First-principles data

We ran r2SCAN on tetragonal TiCoBe2 (space group No. 139) and found that its calculated VBM–CBM gap is 0.00 eV. When tetragonal MnFeN2 (space group No. 115) (double counting: fixed, bands: r2scan, kelvin: 600) is calculated with r²SCAN+DMFT at 600 K with a fixed double counting (remark: with mostly assumed scattering), the κel (DMFT, PM phase, T = 600 K) is 12.8 W/m-K. When tetragonal barium metaniobate (BaNb2O6) (space group No. 123) is calculated with r2SCAN, the ΔHf is -3.05 eV/atom. When hexagonal MgV2N3 (space group No. 194) is calculated with r2SCAN, the resistivity scaling figure of merit ρ0 × λ is 15.2 10⁻¹⁶ Ω m², the ρ × λ (best axis) is 13.5 10⁻¹⁶ Ω m², the ρλ along the worst axis is 20.6 10⁻¹⁶ Ω m² and the transport spin polarization (negative if minority spins dominate) is -40 %.